Simulation summary

formula, symmetry, system, functional, remark, net magnetic moment μ [μB per atom], experiment
CePt, Cmcm, -, r²SCAN, -, 0.41, -
GdCuF6, R-3m, -, r²SCAN, -, 1.12, -
Ba2PdNiSb2, "P-6m2, No. 187", +1.2% biaxial strain in the (0001) plane, r²SCAN, -, 0.09, -
V3S2Se4, "P3m1, No. 156", -, DFT-LDA, -, 0.21, -
AgMnBi, "P4/nmm, No. 129", -, TASK, -, 0.00, -
Mn6NiBi2, "P-62m, No. 189", -3% biaxial strain in the (10-10) plane, TM, -, 0.04, -
Ni2Co5Cu, "Cmmm, No. 65", -, HSE, -, 1.35, -
RbCo2O3, "R-3m, No. 166", -, PBE+U, -, 0.33, -
V5Te4, "I4/m, No. 87", at 1.5 GPa, HSE, doubtful, 1.00, -
MnAuSe4, "P2/m, No. 10", spins parallel, r²SCAN, -, 0.67, -
Y3CoZn2, "P4/mmm, No. 123", at 2 GPa, WC, -, 0.07, -
Co2NiPd, "P2_1/m, No. 11", -, r²SCAN, -, 1.21, -
VSnTiS6, "Cm, No. 8", -, HSE06+D3(BJ), -, 0.11, -
TiHf2VO8, "C222, No. 21", +1% biaxial strain in the (100) plane, WC, -, 0.08, -
yttrium orthochromite, "Pnma, No. 62", +1.6% uniaxial strain along [100], GGA-PBEsol, not the ground state, 0.60, -
YMn3Ga9, C2/m, +3% uniaxial strain along [001], HSE, -, 0.72, -
MnFe2Co4Pt2, "P3m1, No. 156", +2% biaxial strain in the (0001) plane, HSE, "doubtful: the cells may be in different spin or electronic states, so their differences needn't come from the stated change", 2.12, -
Pt5PdCo6, Immm, "+2.4% biaxial strain in the (001) plane, other dimensions held", r²SCAN, -, 1.24, -
strontium manganese trioxide, "R-3c, No. 167", spins alternating (0001) planes, GGA-PBEsol, -, 0.00, -
L12 Fe3Ge, -, +1% biaxial strain in the (001) plane, TM, -, 1.62, "unstrained Fe3Ge (cubic, Pm-3m): saturation moment per atom 1.65 μB"
FeMnCo2Pt8, "P-31m, No. 162", on the lattice of FeMnCo2Ni8, HSE, -, 1.05, -
Cu3Au-type Ni3In, -, +1.8% shear strain between [110] and [001], HSE, -, 0.35, -
Ti4NbCo5, "P4/mmm, No. 123", -1.6% biaxial strain in the (100) plane, r²SCAN, doubtful, 0.49, -
Mn4Co3Ni, "P4/mmm, No. 123", -, DFT-LDA, -, 2.00, -